{"formula": "near-interface N vacancy in SiO₂/Si₃N₄", "case": "d = 3.1 Å from interface 1 into a-Si₃N₄, local coordination 3 × Si", "xc": "TASK", "remark": "one site in one model; not converged with the cell's size; the same calculation in HSE06 missed its lab check", "(-1/-3) charge transition level above the VBM of amorphous Si₃N₄ [eV]": 3.09}